DFT results

r2SCAN-D4//ωB97X-D3(BJ) gives the unimolecular decomposition of BH(CO)(g) to B(CO)(g) and H(g) (remark: not checked against measurements) a BDE at 0 K of 4.21 eV.
DD-PBE0 on HSE06 geometries gives interstitial N in wurtzite AlN (P63mc) (charge -2, spin 1/2, about Cs symmetry, nucleus: Al with 4 N at 1.75 to 1.92 Å, 1.75 Å from the atom with the most spin) (remark: this charge is never the stable one; the isotropic part lacks core polarization) a ²⁷Al isotropic hyperfine coupling constant of -16.8 MHz and a b(²⁷Al) = (A$_∥$ − A$_{iso}$)/2 of 2.53 MHz.
ωB97M-V//ωB97X-D3(BJ) gives the electron-induced ion-pair dissociation of gaseous ScCl$_3$(C$_2$H$_4$) into C$_2$H$_4$⁺ and ScCl$_3$⁻ (remark: not checked against measurements; unsure, as CCSD(T) disagrees) a thermochemical threshold at 0 K of 9.14 eV.
r2SCAN ΔSCF on r2SCAN+rVV10 geometries predicts that a Mo atom (in Cl4HMoO; bonded to O and 4 Cl, and to O of the surface) of the adsorbed product of the step O-H* + MoOCl4 → O-MoCl4(OH)* on (101) surface of α-cristobalite SiO$_2$ with a single-silanol density of 4.9 nm⁻² (coverage 0.61 × 10¹⁴ cm⁻²) (remark: its lab check passed, but had no case like this; its calibration, in a metal, may not carry over; the product may have lower forms; less sure, as electrons probably drifted into a level that the hole pulls down; functionals disagree widely; less sure for a transition metal in a compound) has a BE(Mo 3d5/2) relative to E$_{vac}$ of the surface prior to adsorption (single-line experimental calibration) of 239.36 eV.
PBEsol on rescaled r2SCAN geometries predicts that an unsupported Ø 1.47 nm nanowire with [110] axial orientation, made of Al (aluminum) (No. 225) (30 atoms/cell) (remark: this method missed its lab check on elements' work functions) has a work function Φ of 4.19 eV.
PBE0-D3(BJ)//ωB97X-D3(BJ) gives the unimolecular gas-phase decomposition of Ti(SH)$_4$ to Ti(SH)$_3$ + SH (remark: not checked against measurements) a BDE at 0 K of 3.02 eV.
r2SCAN+rVV10 gives barium-doped ZrO$_2$ in the polar Pca2_1 phase, Ba on 3.12% of cation sites with compensating V_O on 1.56% of O sites ((111) thin film under -1% biaxial strain, one quasirandom Zr$_{31}$BaO$_{63}$ supercell) a calculated density of 6.102 g/cc and an effective polar-mode frequency of 307 cm^-1.
r2SCAN-D4/SMD//B3LYP-D4 predicts that the aqueous cleavage of the Si-O bond of SiF3-OSi(OH)3 (a cluster model of SiO2) by acid hydrolysis with H3O⁺ (3 further explicit waters, etchant at 1 mol/L, associative path) (remark: this method missed its lab check; the change with temperature is unreliable; probably too high, as the hydronium must stay beside the bond) has a lg(k/s⁻¹) per bond from Eyring theory at 80 °C and c(etchant) = 1 mol/L of 1.7 and a lg(k/s⁻¹) per bond from Eyring theory at 160 °C and c(etchant) = 1 mol/L of 1.8.
DFT-r2SCAN gives a stack of amorphous SiO$_2$ between Ru(0001) electrodes with 1.1 extra O atoms/nm² (int. 2) (remark: one small model of the interface; the same calculation in HSE06 failed its lab check on electron barriers) an E$_F$ − E$_{VBM}$ of the oxide of 3.38 eV.
rev-vdW-DF2 predicts that SiCl$_4$ on Co/Si-terminated CoSi$_2$(110) has a longest intra-adsorbate Cl-Si bond length of 2.05 Å.
DFT-r2SCAN predicts that N bound to the Ti vacancy in TiSi$_2$ (titanium disilicide) (No. 70) (N uptake from NH$_3$ with H$_2$ evolution, at a site bordered by 2 Si, counting the cost of creating the vacancy by moving one Ti to its elemental phase) (remark: not checked against measurements) has an E$_{sol}$ (no ZPE) of 5.05 eV and an E$_{sol}$ (with ZPE) of 4.62 eV.
ωB97M-V//ωB97X-D3(BJ) predicts that gaseous MgI(OH) (name: hydroxoiodomagnesium) has an I 5p character of the orbital vacated on vertical ionization of 98 % and an RMS radius of the orbital vacated by vertical ionization of 1.5 Å.
DFT (LDA) predicts that monoclinic (P21/c) ZrO2 with N on 1.56% of the anion sites and F on 1.56% of the anion sites (fully relaxed Zr$_{32}$O$_{62}$NF supercell) (remark: not checked against measurements) has a shortest lattice parameter of the pseudocubic cell of 5.096 Å, a median of the three pseudocubic lattice parameters of 5.178 Å and a longest pseudocubic lattice constant of 5.252 Å.
r2SCAN+rVV10 predicts that polar orthorhombic (Pca21) ZrO2 with Al on 6.25% of the cation sites and compensating vacancies on 1.56% of the O sites ((001) film at 0% biaxial strain, one quasi-random Zr30Al2O63 cell) (remark: not checked against measurements) has an ε$_r$^S (static, mean) of 29.1, a static relative permittivity ε$_r$ along the film normal at constant strain of 38.1, an average high-frequency dielectric constant ε$_∞$ of 4.94, an ε$_{aa}$(0) at fixed strain, a being the long axis of 20.9, a static dielectric constant along b at fixed strain of 28.3 and a polar-axis (c) static dielectric constant, strain-clamped of 38.1.
RPBE//rev-vdW-DF2 predicts that the reaction Mo(N(CH3)2)4* → Mo(CH3NCH2)(N(CH3)2)3* + H* on Mo(110) precovered with 9.1 NH per nm² (slab cell with a surface area of 1.75 nm²) (remark: the layer rearranges into a higher form than its reference, and a lower one may exist; the reactant is unbound in this method, so this means little) has an activation energy from the adsorbed reactant of 0.72 eV.
ωB97M-V/C-PCM//B3LYP-D4 predicts that H$_2$O$_2$-induced Ta–N bond breaking without O–O dissociation at an oxidized tantalum nitride surface in water (cluster model: TaO(OH)$_2$-NHTaO(OH)$_2$) (with 3 extra explicit water molecules and 1 M etchant, route where the new group first attaches to the metal) (remark: this method missed its lab check; includes the metal's uptake of water; the metal may hold too few waters; forms with a further bridge, which can be much lower, were left out) has a relative Gibbs energy of the pre-reactive complex (25 °C, separated reactants as zero) of -75.4 kJ/mol, a free energy of the Ta–O bond-forming transition state TS1 relative to the isolated reactants at 25 °C of -80.4 kJ/mol, a free-energy difference at 25 °C (first intermediate, with the bond intact and a non-water entering group attached to the metal, minus separated reactants) of -101.1 kJ/mol, a Gibbs free energy of TS2 (2 H transfers) relative to the separated reactants at 25 °C of -107.5 kJ/mol, a G(INT2) − G(separated reactants) at 25 °C (bond intact, new non-aqua ligand on the metal) of -122.5 kJ/mol and a Gibbs free energy change from the separated reactants to the product complex at 25 °C of -140.6 kJ/mol.